Simulation summary

* IGZO (P2/m), zinc–vacancy defect pair (ZnGa–VO), Ga and Zn ordered in rows, charge +1, on the O site with 2 Ga at 1.88 to 2.15 Å and 2 Zn at 1.97 Å, atom: O with 1 Zn at 1.94 Å and 3 In at 2.19 to 2.22 Å, 1.9 Å from the defect: r2SCAN ΔSCF (remark: such values missed their lab check) O 1s binding energy shift with respect to the corresponding site in the pristine bulk 0.20 eV, ΔE<sub>B</sub>(O 1s) relative to the perfect-crystal O site average 0.09 eV, initial-state contribution to the O 1s core-level shift relative to the same site in the perfect crystal 0.29 eV, final-state term of the O 1s CLS (referenced to the equivalent site in the defect-free bulk) -0.09 eV
* Al<sub>2</sub>O<sub>3</sub>/GaN(0001), O atom (bonded to 3 Al at 1.81 to 1.85 Å; 2.6 Å from the defect's centre; 5.0 Å into the amorphous Al2O3 from the interface at the Ga face (0001) of GaN) at an O vacancy (charge +2; 3.6 Å into the amorphous Al2O3 from the interface at the Ga face (0001) of GaN) in a stack: HSE06 ΔSCF (remark: atoms' shifts narrowly missed their lab check; one small model of the interface; the glass has partly ordered; includes a wider rearrangement of the stack) O 1s binding energy shift relative to the average inside the defect-free amorphous Al<sub>2</sub>O<sub>3</sub> 0.97 eV
* α-quartz SiO2 (P3221), interstitial C, charge 0, atom: O with 1 C at 1.24 Å, part of the defect: r2SCAN ΔSCF (remark: such values missed their lab check) O 1s XPS chemical shift relative to the defect-free host -0.47 eV, initial-state contribution to the O 1s core-level shift relative to the perfect crystal 0.26 eV, ΔE<sub>B</sub>(O 1s) due to final-state effects (vs. the pristine host) -0.73 eV
* m-hafnium dioxide, vacancy–hydrogen defect pair (V<sub>Hf</sub>–H<sub>i</sub>), charge -1, atom: O with 1 O at 1.48 Å and 2 Hf at 2.14 to 2.15 Å, 2.1 Å from the defect: HSE06 ΔSCF on r2SCAN geometries (remark: such values missed their lab check) O 1s binding energy shift with respect to the corresponding site in the pristine bulk 1.96 eV, ΔE<sub>B</sub>(O 1s) relative to the perfect-crystal O site average 1.70 eV
* a-InGaZnO (In:Ga:Zn = 10:1:1), O atom (of a hydroxyl; neighbours In at 2.08 Å (which has 5 O), In at 2.12 Å (5 O); H at 1.008 Å; 1.01 Å from the defect) at interstitial H (charge -1; as a hydroxyl; nearest metals In at 2.6 Å, In at 2.6 Å, In at 2.8 Å, In at 2.9 Å and In at 3.0 Å): LAK ΔSCF on r2SCAN geometries (remark: a learned potential made the glass; it may ionize in a larger cell; metals trap two of the electrons, and in HSE06 such forms are almost never as stable as charge +1; includes a lasting rearrangement of the glass; without the cell's charged background, about 0.2 eV higher per unit of positive charge) ΔE<sub>B</sub>(O 1s) with respect to the pristine-film O average 1.15 eV
* SiO<sub>2</sub>-covered Si(001) strained by 1.5% in biaxial compression, O atom (bonded to 2 Si at 1.59 to 1.65 Å with an angle of 163°; 1.6 Å from the defect's centre; 0.3 Å into the amorphous SiO2 from the interface) at a Si dangling bond (backed by two Si and one O) (charge +1; 1.0 Å into the Si from the interface) in a stack: HSE06 ΔSCF (remark: atoms' shifts narrowly missed their lab check; one small model of the interface) O 1s core-level shift relative to the same atom in the defect-free structure 0.92 eV
* beta-gallia (C2/m), silicon–oxygen defect pair (Si<sub>Ga</sub>–O<sub>i</sub>), charge +1, on the Ga site with 4 O at 1.84 to 1.87 Å and the O site with 3 Ga at 1.84 to 1.94 Å, atom: O with 1 O at 1.44 Å and 2 Ga at 1.93 Å, bonded to the defect's own O: PBEsol ΔSCF on r2SCAN geometries (remark: such values missed their lab check) O 1s binding energy shift with respect to the corresponding site in the pristine bulk 2.37 eV, ΔE<sub>B</sub>(O 1s) relative to the perfect-crystal O site average 2.15 eV
* a-InGaZnO (In:Ga:Zn = 3:1:1), O atom (neighbours Ga at 1.94 Å (which has 4 O), In at 2.07 Å (4 O), In at 2.19 Å (6 O), In at 2.30 Å (6 O)), undefected host, quenched structure no. 2: r2SCAN ΔSCF (remark: not checked against measurements; a learned potential made the glass) ΔE<sub>B</sub>(O 1s) with respect to the pristine-film O average 0.94 eV
* orthorhombic HfO2(100) on amorphous Al2O3, O atom (bonded to 1 Al at 1.75 Å and 2 Hf at 2.10 to 2.13 Å; at the interface) in a stack: PBEsol ΔSCF on HSE06 geometries (remark: atoms' shifts narrowly missed their lab check; one small model of the interface) O 1s BE shift (vs. mean line inside orthorhombic HfO<sub>2</sub>) -0.06 eV, initial-state part of the O 1s shift (relative to the mean line inside the orthorhombic HfO2) -0.46 eV, final-state (screening) part of the O 1s shift (relative to the mean line inside the orthorhombic HfO2) 0.40 eV
* C (Fd-3m), Al on C's site next to O on C's site, charge -1, atom: O with 2 C at 1.40 Å and 1 Al at 1.67 Å, part of the defect: r2SCAN ΔSCF (remark: such values missed their lab check) O 1s core-level binding energy shift relative to interstitial O in charge state 0 0.46 eV, initial-state term of ΔE<sub>B</sub>(O 1s) (reference: interstitial O, defect charge 0) 0.86 eV, final-state relaxation contribution to the O 1s BE shift (reference: O interstitial at charge 0) -0.40 eV
* monoclinic zirconium oxide, germanium–fluorine defect pair (Ge<sub>Zr</sub>–F<sub>i</sub>), charge -1, on the O site with 3 Zr at 2.05 to 2.16 Å, atom: O with 1 Ge at 1.83 Å and 3 Zr at 2.26 to 2.44 Å, 1.8 Å from the defect: r2SCAN ΔSCF (remark: such values missed their lab check) O 1s binding energy shift with respect to the corresponding site in the pristine bulk 0.55 eV, ΔE<sub>B</sub>(O 1s) relative to the perfect-crystal O site average 0.77 eV, initial-state contribution to the O 1s core-level shift relative to the same site in the perfect crystal 0.49 eV, final-state term of the O 1s CLS (referenced to the equivalent site in the defect-free bulk) 0.06 eV
* amorphous In-Ga-Zn oxide (In:Ga:Zn = 5:1:6), O atom (neighbours Ga at 1.86 Å (which has 4 O), Zn at 2.03 Å (3 O), In at 2.15 Å (6 O), Zn at 2.45 Å (5 O); 3.5 Å from the defect) at an O vacancy holding one H (charge -1; as H on metal; the missing O was bonded to 2 In and 2 Zn; nearest metals Zn at 1.8 Å, In at 2.0 Å, Zn at 2.3 Å, In at 2.7 Å and In at 3.7 Å): r2SCAN ΔSCF (remark: not checked against measurements; a learned potential made the glass; it may ionize in a larger cell; metals trap two of the electrons, and in HSE06 such forms are almost never as stable as charge +1; without the cell's charged background, about 0.2 eV higher per unit of positive charge) ΔE<sub>B</sub>(O 1s) with respect to the pristine-film O average -0.44 eV